Q: What does QSGW with the vertex give for Zn(NO3)2·2H2O in P2_1/c, #14?
A: The fundamental gap from vertex-corrected quasiparticle self-consistent GW is 8.44 eV and the minimum direct band gap from QSGW with vertex corrections is 8.51 eV.

Q: What does r2SCAN+rVV10 give for Cs2Bi4Se7 in P2_1/m, #11?
A: The elongation of the equilibrium crystal habit is 1.1, the equilibrium crystal shape (ECS) flatness is 1.064, the largest {hkl} Wulff area fraction is 18 %, the area-weighted mean surface energy from the Wulff construction is 0.37 J/m², the formation energy at a particle size of 5 nm is -0.661 eV atom⁻¹ and the sphericity Ψ of the equilibrium particle shape is 0.93.

Q: What does r2SCAN+U give for CrThSbO6 in P-31c, #163?
A: The net spin moment is 0.0 μ_B/atom.

Q: What does G0W0@r2SCAN (with r2SCAN's spin-orbit coupling added) give for LiBiGe3Te5 in R3m, #160?
A: The calculated lowest direct energy gap at the G0W0 level including spin–orbit interaction is 0.68 eV and the calculated E_g,dir − E_g (G0W0+SOC) is 0.15 eV.

Task: estimate the r²SCAN result for Sc4Zn3Al in R-3m, #166.
Answer: shear elastic modulus 51 GPa and modulus of elasticity in tension 127 GPa

Q: What does r2SCANh give for Ca7ZnIn16O32 in P-43m, #215?
A: The calculated bandgap energy is 3.4 eV.

Task: estimate the derived from HSE06, and from the study of self-trapping (r2SCAN, with the carrier's self-interaction removed), with any spin-orbit correction result for Sr2Al(CO3)F5 in P2_1/c, #14.
Answer: calculated band gap (including any spin-orbit correction) minus the self-trapped hole level depth 4.62 eV

Q: What does r²SCAN give for the (21-30) surface of Zr6CoAl2 in P-62m?
A: The surface formation energy is 1.8 J/m².

Task: estimate the G0W0@r2SCAN result for alpha-Dy2S3 (start: r²SCAN) (remark: 4f levels left out).
Answer: smallest direct quasiparticle gap from G0W0 on top of r2SCAN 1.72 eV and energy difference between the lowest direct and fundamental quasiparticle gaps (G₀W₀, r²SCAN starting point) 0.00 eV
As measured, it has a band gap of 1.77 eV (orthorhombic).

Q: What does HSE06 give for Cu4CdZnSn2S8 in P-42m, #111?
A: The calculated E_g^SOC is 1.16 eV.

Task: estimate the r²SCAN result for V2WMo in Fm-3m, #225.
Answer: density 11.04 g cm⁻³, energy relative to the most stable decomposition products 10 meV per atom, cohesive energy per atom 5.84 eV atom⁻¹ and density of states at the Fermi level 0.72 per eV per atom

Q: What does HSE06 with spin-orbit coupling give for Hg2CdTeSe2 in Cmc21?
A: The valley splitting at the valence band maximum (HSE06) is 0.000 meV and the HSE06+SOC band gap indirectness (E_dir − E_g) is 0.00 eV.

Q: What does r2SCAN+U give for Mg4FeO5 in C2/m, #12?
A: The density is 4.07 g cm⁻³ and the energy relative to the most stable decomposition products is 9 meV per atom.

Q: What does r²SCAN give for AgIn8 in I4/mmm, #139?
A: The density is 7.60 g cm⁻³, the cohesive energy per atom is 2.43 eV atom⁻¹ and the density of states at the Fermi level is 0.43 per eV per atom.

Task: estimate the r2SCAN+rVV10 result for Ni8GaAs2 in Immm, #71.
Answer: ΔH_f -0.2 eV atom⁻¹

Task: estimate the RPBE result for the Mg2Rh3Ga(010) surface in Cmmm, #65.
Answer: E_ad of O using RPBE -0.01 eV, RPBE-calculated adsorption energy E_ads for CO -1.93 eV and energy of adsorption of O minus that of CO using the Hammer–Hansen–Nørskov revised PBE (RPBE) functional 1.92 eV

Q: What does r²SCAN give for NbMo in Pm-3m, #221?
A: The ΔH_f is -0.1 eV atom⁻¹.

Q: What does r2SCAN+rVV10 give for Sc3PbN in Pm-3m, #221?
A: The net spin moment is 0.0 μ_B/atom.

Q: What does r2SCAN0 give for Ba16O15Te in Im-3m, #229?
A: The density is 5.93 g cm⁻³ and the energy relative to the most stable decomposition products is 111 meV per atom.

Task: estimate the HSE06 result for K2PbBi2 in C2/m.
Answer: calculated smallest direct gap 0.33 eV

Q: What does r²SCAN give for Ni20Sn3B6 in Fm-3m?
A: The calculated bandgap energy is 0.0 eV.

Task: estimate the HSE06 result for Mg2MnWO6 in R3, #146.
Answer: calculated smallest direct gap 3.43 eV, density 5.86 g cm⁻³ and energy relative to the most stable decomposition products 16 meV per atom

Task: estimate the r²SCAN result for Ti2Si3 in Fmmm.
Answer: elongation of the equilibrium crystal habit 1.15, equilibrium crystal shape (ECS) flatness 1.11, largest {hkl} Wulff area fraction 37 %, area-weighted mean surface energy from the Wulff construction 1.483 J/m², formation energy at a particle size of 5 nm -0.377 eV atom⁻¹ and sphericity Ψ of the equilibrium particle shape 0.95

Q: What does r²SCAN give for Hf2Pd3Cu in P4mm, #99?
A: The V/N is 16 Å3/atom.

Q: What does r²SCAN give for Sc16Cu32Ga15As in Im-3m, #229?
A: The shear elastic modulus is 40 GPa and the modulus of elasticity in tension is 108 GPa.

Q: What does HSE06 give for Cu2ZnIn2S5 in Cm, #8?
A: The calculated bandgap energy is 1.2 eV.

Task: estimate the r²SCAN result for the Hf4N3(10-11) surface in R3m, #160 (remark: on the second side of (10−11), next to Hf).
Answer: dissociation barrier of adsorbed H2O (r2SCAN) 0.38 eV and r2SCAN dissociative adsorption energy of H2O (adjacent fragments) -2.95 eV

Q: What does PBEsol give for V6GeSi in Pm-3, #200?
A: The density is 6.60 g cm⁻³, the energy relative to the most stable decomposition products is -1 meV per atom and the density of states at the Fermi level is 1.69 per eV per atom.

Q: What does r²SCAN give for the Ta5N6(11-21) surface in P6_3/mcm, #193?
A: The surface formation energy is 2.3 J/m².

Task: estimate the r²SCAN result for Ca3Ni8Pt in R-3m, #166.
Answer: V/N 15 Å3/atom

Task: estimate the HSE06 result for α-ZnP2O6 in C2/c, #15.
Answer: calculated smallest direct gap 7.14 eV

Q: What does HSE06 give for Ca7Zr4NbO16 in Cm, #8?
A: The calculated bandgap energy is 1.6 eV.